ωB97X-D3(BJ) gives gaseous GeCl2(NEtMe)⁺ (singlet, cation of: dichloro(ethylmethylamido)germanium) (remark: the ion is at best metastable) a centre-to-ligand Ge–Cl distance of 2.055 angstrom, a Ge–N distance of 1.728 angstrom, an angle Cl-Ge-Cl of 118 deg and an angle between the Ge–Cl and Ge–N bonds of 121 deg.

CCSD(T)//PBE0-D3(BJ) gives the gas-phase reaction SiHCl3 → SiCl2 + HCl a reaction enthalpy at 298 K of 228.9 kJ/mol.

B2GP-PLYP-D3(BJ)//ωB97X-D3(BJ) gives gaseous NFCl2 (name: dichlorofluoroamine) (remark: not checked against measurements; not a one-electron transition, so may not be a spectrum's first strong band) a vertical detachment energy (VDE) of the anion as a loosely bound fragment complex of 3.63 eV.

PBE0-D3(BJ)//ωB97X-D3(BJ) gives the electron-induced loss of a singly charged fluorine cation from gas-phase GeH₂F₂ leaving neutral GeH₂F and 2 free electrons (remark: not checked against measurements) a thermodynamic threshold (T = 0 K) of 22.79 eV.

rev-vdW-DF2 gives the reaction SiCH2CHCH2* → CH2CHCH2* + Si* on Si-terminated PtSi(011) (axes b < a < c) (remark: not checked against measurements) a ΔrE for separately adsorbed species of 0.21 eV.

r2SCAN+rVV10 predicts that an inhibitor layer of CF3C2H4SH (bound by CF3C2H4SH + OH* → C3H4SF3* + H2O) on amorphous Al2O3 with 7.2 OH per nm² (1.11 nm² cell, 0.9 molecules per nm²) (remark: one patch of a glass that a learned potential made; the slab has a lower form) has a fraction of the surface shadowed by the molecules' van der Waals spheres of 0.29, a diameter of the largest opening between the molecules of 7.3 angstrom and an average height of each molecule's highest atom above the surface of 2.7 angstrom.

r2SCAN with a full core hole gives an O atom (of a hydroxyl; neighbours Zn at 2.13 Å (which has 5 O), In at 2.20 Å (6 O), In at 2.28 Å (5 O); H at 1.003 Å; 1.0 Å from the defect) at interstitial H (charge +1; as a hydroxyl; nearest metals Zn at 2.4 Å, In at 2.6 Å, Ga at 2.6 Å, In at 2.7 Å and In at 2.8 Å) in amorphous In-Ga-Zn oxide (In:Ga:Zn = 10:1:1) (remark: such values missed their lab check; a learned potential made the glass) an O K-edge onset energy relative to that of the same atom in the defect-free cell of 1.64 eV and an O K-edge XAS centroid shift vs. the same atom in the defect-free structure of 0.99 eV.

transition-state theory on HSE06-D3(BJ)//r2SCAN+rVV10 gives the reaction MoOF3* + H2 → MoHF3(OH)* on amorphous SiO2 with 4.1 OH per nm², carrying the product of O-H* + MoOF4 → O-MoOF3* + HF (1.45 nm² cell, gas at 10 Pa) (remark: not checked against measurements; one patch of a glass that a learned potential made; the slab has a lower form; with estimated vibrations) a log10 of the first-order rate constant for reaction of the adsorbed species, in s⁻¹, at 250 °C of -13.8.